Compound	Space group	Theory	Remark	Mixing energy relative to Nb6FeRu and Nb6FePd in the Pm-3 structure [meV/atom]
cubic Fe2Nb12PdRu	Fm-3, cubic	DFT (LDA)	doubtful: it includes the strain energy of another functional's geometry	-5.938